Simulation summary

- dissociation of adsorbed Rh(C2H4)2(acac) into adsorbed Rh(C2H4)2 and adsorbed acetylacetonate on the (211) surface of Rh, acac: acetylacetonate: optB88-vdW//rev-vdW-DF2 (remark: this method puts whole depositions too far uphill; a pose with a barely broken bond is lower) reaction energy E_rxn, non-interacting separate adsorbates -1.34 eV
- amorphous InGaZnO4, O atom (bonded to 2 In and 1 Ga; 2.53 Å from the defect) at an O vacancy (charge +2; the missing O was bonded to 3 In and 1 Zn; nearest metals Zn at 1.7 Å, In at 2.2 Å, In at 2.3 Å, Ga at 3.1 Å and Ga at 3.3 Å): LAK on r2SCAN geometries (remark: such values missed their lab check; a learned potential made the glass; includes a lasting rearrangement of the glass) C_Q(¹⁷O) 4.97 MHz
- gaseous GaBr3(CO), name: tribromo(carbonyl)gallium: ωB97M-V//ωB97X-D3(BJ) ΔE for cation relaxation from the neutral equilibrium structure -0.72 eV, change in anion energy upon geometry optimization from the neutral structure -1.68 eV
- the gas-phase reaction RuF3 + H2 → RuHF2 + HF: CCSD(T)//PBE0-D3(BJ) (remark: not checked against measurements) ΔH(298 K) of reaction -65.6 kJ mol⁻¹
- gaseous SnOF, name: fluorooxotin: binary-encounter-Bethe (BEB) theory on Hartree-Fock orbitals with an ωB97M-V threshold (remark: not checked against measurements) total electron impact ionisation cross-section at 100 eV 5.51 Å², total electron impact ionisation cross-section at 200 eV 4.64 Å², total electron impact ionisation cross-section at 500 eV 2.87 Å², total electron impact ionisation cross-section at 1000 eV 1.78 Å²
- tetragonal (P42/nmc) Hf0.5Zr0.5O2 with Sc on 12.5% of the cation sites and Ta on 12.5% of the cation sites, stress-free, one quasi-random Hf12Zr12Sc4Ta4O64 cell: PBEsol (remark: not checked against measurements) shortest cell edge in the pseudocubic setting 5.050 Å, bpc (apc ≤ bpc ≤ cpc) 5.053 Å, longest pseudocubic lattice parameter 5.169 Å
- fcc Cu symmetric tilt Σ5 (310)/[001] GB with Hf solute, most favorable segregation site, 1 solute per 0.81 nm²: r2SCAN shortest Hf-Cu distance from the solute 2.71 Å, net Bader charge of the Hf solute 1.71 e, V_Voronoi of the Hf solute 15.1 Å³
- WC-type TaN, geometry optimized at the r²SCAN level: LAK + Boltzmann transport with a constant mean free path (remark: the same calculation in r2SCAN missed its lab check; its Fermi surface is small, so slight doping could change this greatly) normal Hall coefficient at 295 K (low field along a, negative for n-type conduction) 99.7 ×10⁻¹⁰ m³/C, 295 K low-field ordinary Hall coefficient (B along c, electrons negative, holes positive) 129 ×10⁻¹⁰ m³/C, low-field ordinary Hall constant at 295 K, averaged over field directions (positive if hole-like) 110 ×10⁻¹⁰ m³/C
- gaseous W(CF3)Cl5, name: pentachloro(trifluoromethyl)tungsten: B2GP-PLYP-D3(BJ)//ωB97X-D3(BJ) (remark: not checked against measurements) vertical IE 10.48 eV, adiabatic ionization potential 9.20 eV, EA_vert 3.58 eV, adiabatic electron affinity (AEA) 4.09 eV, VDE (anion) 4.25 eV
- gas-phase dissociative electron attachment e⁻ + Rh(MeCp)(cod) → Rh(cod) + MeCp⁻, cod: 1,5-cyclooctadiene: ωB97M-V//ωB97X-D3(BJ) (remark: not checked against measurements) thermodynamic threshold (T = 0 K) 2.31 eV
- amorphous In-Ga-Zn oxide (In:Ga:Zn = 5:1:3), Zn atom (neighbours O at 1.91, 1.96 and 1.97 Å; nearest metal Zn at 2.66 Å; 1.71 Å from the defect) at an O vacancy (charge +1; the missing O was bonded to 2 In and 2 Zn; nearest metals Zn at 1.7 Å, In at 2.1 Å, In at 2.2 Å, Zn at 2.9 Å and Zn at 3.4 Å): HSE06 on r2SCAN geometries (remark: a learned potential made the glass; the structure isn't a minimum in HSE06; it may ionize in a larger cell; this form is never the stable one in HSE06) integrated s spin density within the atom's PAW sphere 0.040 electrons, p contribution to the atom's net spin in its projector augmented-wave (PAW) sphere 0.040 electrons, d contribution to the atomic spin moment inside the PAW sphere 0.003 electrons
- gas-phase dissociative ionization e⁻ + WEtCl5 → WCl5⁺ + C2H5 + 2 e⁻: PBE0-D3(BJ)//ωB97X-D3(BJ) (remark: not checked against measurements) thermodynamic threshold (T = 0 K) 9.45 eV
- the transition state of the gas-phase protolysis IrCp(CO)2 + HI → IrI(CO)2 + CpH, singlet path: ωB97X-D3(BJ) forming H–C bond length 1.31 Å, Mayer bond order between the bond-forming H and C atoms 0.52
- gas-phase dissociative ionization e⁻ + Fe(chd)(CO)2 → Fe(CO)2⁺ + chd + 2 e⁻, chd: 1,3-cyclohexadiene: r2SCAN-D4//ωB97X-D3(BJ) (remark: not checked against measurements; a ground state's spin is unsure) thermodynamic threshold (T = 0 K) 9.35 eV
- gas-phase reaction SeH(NHMe) → Se + MeNH2: ωB97M(2)//PBE0-D3(BJ) (remark: not checked against measurements; the products need a change of spin) enthalpy of activation, ΔH‡, at T = 298 K for one step 147.8 kJ mol⁻¹
- Sn_Ga point defect close to the interface of amorphous Al2O3 on amorphous InGa3Zn2O8, 0.7 Å from interface 1 on the amorphous InGa3Zn2O8 side: r2SCAN (remark: one site in one model; a metastable level in HSE06; the glass itself may hold the carrier; includes a wider rearrangement of the stack; the same calculation in HSE06 missed its lab check) thermodynamic transition level ε(0/-1) relative to the valence band maximum of amorphous InGa3Zn2O8 1.43 eV
- Y2Ni2In (Cmmm), r2SCAN structure, axes c < a < b: r2SCAN ballistic-limit conductance per cross-sectional area, current crossing the (001) plane 0.505 ×10¹⁵ S/m², ballistic-limit conductance per cross-sectional area, current crossing the (100) plane 0.588 ×10¹⁵ S/m², ballistic-limit conductance per cross-sectional area, current crossing the (010) plane 0.279 ×10¹⁵ S/m², ballistic-limit conductance per cross-sectional area, current crossing the (110) plane 0.586 ×10¹⁵ S/m², ballistic-limit conductance per cross-sectional area, current crossing the (101) plane 0.629 ×10¹⁵ S/m², ballistic-limit conductance per cross-sectional area, current crossing the (011) plane 0.507 ×10¹⁵ S/m²
- HfO2 on Si(001) with a nitrided SiO2 interfacial layer, Si atom (bonded to 4 O at 1.58 to 1.65 Å; 2.9 Å into the amorphous SiO2 from the SiO2/HfO2 interface nearest the channel's lower face) in a stack: HSE06 ΔSCF (remark: atoms' shifts narrowly missed their lab check; one small model of the interface; the frozen core made Si's shifts 12% too large in test molecules; includes this model's interface dipole) silicon 2p binding energy minus its average over the interior of the Si layer 4.20 eV
- a-C:H (36 at.% H, C96H54), one HCl molecule, at the minimum-energy site of one simulation cell, centre 2.36 Å from the closest atom of the guest-free glass, closest contact H···H = 2.07 Å: r2SCAN on r2SCAN+rVV10 geometries (remark: not checked against measurements; the glass is a bond-switching model; for the intact gas, which may also react with the glass) binding energy of the dissolved species in the host (free gas as zero, negative if bound) 0.48 eV
- surface-hydroxylated m-HfO2(-111) (2.3 OH_t and 2.3 OH_br per nm²), C atom (bonded to 3 H and Al, and to Hf of the surface; one of 2 alike) of intact adsorbed AlMe3, 0.76 nm⁻² coverage: HSE06 ΔSCF on r2SCAN+rVV10 geometries (remark: its lab check passed, but had no case like this) C 1s binding energy (referenced to the vacuum level of the adsorbate-free surface, calibrated to one measured line) 288.18 eV
- NH3(ads) → NH2(ads) + H(ads) on Ru(0001) at a CH precoverage of 9.8 nm⁻², cell cross-section 1.02 nm^2: RPBE//rev-vdW-DF2 (remark: not checked against measurements) reaction energy E_rxn, non-interacting separate adsorbates 0.01 eV
- electron-induced dipolar dissociation (DD) of an isolated Ti(SH) molecule into Ti⁺ and [SH]⁻: ωB97M-V//ωB97X-D3(BJ) (remark: not checked against measurements; unsure, as CCSD(T) disagrees) thermodynamic threshold (T = 0 K) 7.42 eV
- AlMe2Cl adsorbed on α-cristobalite SiO2(101) with 4.9 NH2 per nm², coverage 0.61 per nm², intact: ωB97M-V//r2SCAN+rVV10 (remark: not checked against measurements; the surface is metastable, as it has a lower form) adsorption energy relative to half a free dimethylaluminium chloride molecule, [AlMe2Cl]2 -1.08 eV
- wz-Zn0.67Mg0.33O with 6.25% of the O sites vacant and no compensating defects, 0 GPa, Zn32Mg16O45 quasirandom supercell, single configuration: r2SCAN (remark: the same calculation in r2SCAN+rVV10 missed its lab check) electronic dielectric constant in the basal plane 3.94, high-frequency dielectric constant parallel to the c axis 4.05
- an isolated pair of neutral Li and B atoms, lowest electronic state found, classical scattering by the repulsive part of the potential, B striking Li at rest, by laboratory energy: scalar-relativistic r2SCAN (remark: not checked against measurements) Sn at 256 eV 88.4 eV Å², Sn at 767 eV 110 eV Å², Sn at 2558 eV 105 eV Å², Sn at 7673 eV 76.2 eV Å²
- TiN (100) surface, bare before adsorption, with 11.2 × 10¹⁴ H atoms/cm² adsorbed, 0.71 nm^2 surface supercell: RPBE//r2SCAN+rVV10 (remark: a rebuilt layer, which a real surface needn't reach) work function Φ 2.43 eV, work function shift with respect to the unmodified surface -0.20 eV
- CCHCHO adsorbed on Ir(111): RPBE//rev-vdW-DF2 (remark: the same calculation in rev-vdW-DF2 missed its lab check) energy of formation from CH4(g), H2O(g) and H2(g) 4.43 eV
- gas-phase dissociative electron attachment e⁻ + Hf(NMe2)3 → Hf(NMe2)2 + NMe2⁻: ωB97M-V//ωB97X-D3(BJ) (remark: not checked against measurements) thermodynamic threshold (T = 0 K) 3.16 eV
- gaseous VBr3, name: vanadium tribromide: B2GP-PLYP-D3(BJ)//ωB97X-D3(BJ) (remark: not checked against measurements; an electronic state is unsure) adiabatic ionization potential 8.26 eV, EA_vert 2.70 eV, adiabatic electron affinity (AEA) 3.19 eV
- amorphous InGaZnO_x (In/Ga/Zn molar ratio 2/1/3), In atom (neighbours O at 2.08, 2.15, 2.23 and 2.43 Å; H at 2.02 Å; nearest metal Zn at 3.04 Å; 2.02 Å from the defect) at an O vacancy holding one H (charge 0; as H on metal; the missing O was bonded to 2 In and 1 Zn; nearest metals Zn at 1.8 Å, In at 2.1 Å, In at 2.3 Å, In at 3.4 Å and Zn at 3.4 Å): r2SCAN (remark: a learned potential made the glass; it may ionize in a larger cell; this form is never the stable one in HSE06) integrated s spin density within the atom's PAW sphere 0.054 electrons, p contribution to the atom's net spin in its projector augmented-wave (PAW) sphere 0.036 electrons, d contribution to the atomic spin moment inside the PAW sphere 0.008 electrons
- amorphous GaZnO_x (Ga/Zn = 1/1), Zn atom (neighbours O at 1.91, 2.00, 2.06 and 2.09 Å; nearest metal Zn at 2.66 Å; 4.35 Å from the defect) at an O vacancy (charge +1; the missing O was bonded to 2 Ga and 2 Zn; nearest metals Ga at 1.7 Å, Zn at 2.0 Å, Ga at 2.5 Å, Zn at 2.7 Å and Zn at 2.9 Å): HSE06 on r2SCAN geometries (remark: a learned potential made the glass; this form is never the stable one in HSE06) integrated s spin density within the atom's PAW sphere 0.002 electrons, p contribution to the atom's net spin in its projector augmented-wave (PAW) sphere 0.001 electrons, d contribution to the atomic spin moment inside the PAW sphere 0.000 electrons
- Cl interstitial in amorphous In-Zn-O (In:Zn = 1:3), at a site where it rests at charge -1 as a chloride ion, with Cl bonded to Zn at 2.42 Å, Zn at 2.48 Å, Zn at 2.49 Å, Zn at 2.65 Å, Fermi level at the conduction band minimum, against ½Cl2: HISS (remark: a learned potential made the glass; not checked against measurements; one site in one model) formation energy at charge -1 -0.75 eV